With r²SCAN, we obtain for a Ti vacancy (V(Ti)) in TiSi2 (Fddd) (lattice parameters ordered a < b < c) (remark: not checked against measurements) a migration volume along a of 8.4 Å3, a Vineyard prefactor for migration along a of 31 THz and a modulus of the transition state's imaginary vibrational frequency for the jump along the a axis of 4.7 THz.